DFT-r2SCAN gives a dilute Pt dopant in Ti5Si3 (pentatitanium trisilicide) in No. 193 (remark: it replaces Si) a change of volume of 3.5 Å³ per solute atom.